Simulation summary

| formula | space group | system | functional | density of states within about 0.4 eV of the Fermi level [states/eV per atom] |
|---|---|---|---|---|
| cubic ScNi4Cu | F-43m, #216 | neutral missing Sc atom (V_{Sc}), cell size N_atoms = 24 | optB88-vdW | 1.021 |